{"compound": "diamond-cubic germanium", "system": "Si substitutional complexed with interstitial F, energetically preferred configuration in each charge state", "method": "HSE06 hybrid DFT", "minimum eigenvalue of the elastic dipole tensor P(q = -1), electron chemical potential at the VBM (positive for a defect that expands the host) [eV]": -0.2, "intermediate principal value of the force dipole tensor (elastic dipole, positive for dilation of the crystal) in the -1 charge state, E_F at the valence band top [eV]": 2.8, "highest principal component of the elastic dipole tensor, P_max (charge state -1, Fermi level at the valence band maximum, positive for expansion of the host) [eV]": 2.8}
{"compound": "a-InGaZnO (In:Ga:Zn = 5:1:6)", "system": "Ga atom (bonded to 5 O; to 4 O without the defect; 3.87 Å from the defect) at interstitial H (charge -1; as H on metal; nearest metals Zn at 1.6 Å, In at 2.0 Å, Zn at 2.4 Å, Zn at 2.6 Å and Zn at 3.2 Å)", "method": "r2SCAN meta-GGA", "remark": "not checked against measurements; a learned potential made the glass; usually not the lowest form at this charge; includes a lasting rearrangement of the glass; without the cell's charged background, about 0.2 eV higher per unit of positive charge; with the core hole its sign may differ", "Ga 1s BE shift (initial state only) vs. mean Ga BE of the defect-free film [eV]": -0.13, "Ga 1s BE shift (initial state only, same atom, defective minus pristine) [eV]": -0.50}